Co(0001) surface with a full monolayer of hydrogen adsorbed at fcc sites, bis(ethylcyclopentadienyl)ruthenium adsorbed, 0.84 nm² supercell / r2SCAN+rVV10 (remark: crowded by its periodic images) / shortest distance from the molecule's H to the surface's Co 2.81 angstrom / adsorbate net charge from Bader analysis 0.03 e